Calculations on Fe2MgSr4O6S2 in P-4m2 (calculated at 300 K) with r2SCAN yield a median MFP of heat-carrying phonons of 24 nm, a v_median of heat-carrying phonons of 2.7 km s⁻¹ and a median τ of heat-carrying phonons of 8.4 ps.

With r²SCAN+U+rVV10, we obtain for CrF4 in C2/c (calculated at 300 K) a median MFP of heat-carrying phonons of 10 nm, a v_median of heat-carrying phonons of 2.4 km s⁻¹ and a median τ of heat-carrying phonons of 3.2 ps.

With r2SCAN, we obtain for Ca2InTaO6 in P21/c (at 300 K) a median MFP of heat-carrying phonons of 37 nm, a v_median of heat-carrying phonons of 3.2 km s⁻¹ and a median τ of heat-carrying phonons of 8.5 ps.

With r2SCAN, we obtain for ZnInF6 in R-3 (at 300 K) a median MFP of heat-carrying phonons of 18 nm, a v_median of heat-carrying phonons of 2.8 km s⁻¹ and a median τ of heat-carrying phonons of 6.1 ps.

With r²SCAN+rVV10, we obtain for MgCa4Te5 in R-3m (calculated at 300 K) a median MFP of heat-carrying phonons of 23 nm, a v_median of heat-carrying phonons of 1.9 km s⁻¹ and a median τ of heat-carrying phonons of 12 ps.

With r2SCAN, we obtain for AgCuVO4 in I-4 (at 300 K) a median MFP of heat-carrying phonons of 6.7 nm, a v_median of heat-carrying phonons of 1.8 km s⁻¹ and a median τ of heat-carrying phonons of 2.8 ps.

Calculations on ordered Sr0.5Ca0.5N in C2/m (calculated at 300 K) with r2SCAN yield a median MFP of heat-carrying phonons of 26 nm, a v_median of heat-carrying phonons of 2.8 km s⁻¹ and a median τ of heat-carrying phonons of 9.2 ps.

With r2SCAN, we obtain for Cr3TlS5 in C2/m (calculated at 300 K) a median MFP of heat-carrying phonons of 8.5 nm, a v_median of heat-carrying phonons of 2.1 km s⁻¹ and a median τ of heat-carrying phonons of 4.2 ps.

With r2SCAN, we obtain for YScSe3 in Pnma (at 600 K) a median MFP of heat-carrying phonons of 3.3 nm, a v_median of heat-carrying phonons of 1.8 km s⁻¹ and a median τ of heat-carrying phonons of 2.1 ps.

Calculations on CuGd2KSe4 in Cmcm (calculated at 300 K) with r²SCAN+rVV10 yield a median MFP of heat-carrying phonons of 28 nm, a v_median of heat-carrying phonons of 1.8 km s⁻¹ and a median τ of heat-carrying phonons of 14 ps.

Calculations on IrCrLaO6 in P-31c (calculated at 600 K) with r²SCAN+U yield a median MFP of heat-carrying phonons of 6.9 nm, a v_median of heat-carrying phonons of 2.4 km s⁻¹ and a median τ of heat-carrying phonons of 3.1 ps.

With r2SCAN, we obtain for RbZnH2Se2O6Cl in P2/c (calculated at 300 K) a median MFP of heat-carrying phonons of 12 nm, a v_median of heat-carrying phonons of 1.7 km s⁻¹ and a median τ of heat-carrying phonons of 5.9 ps.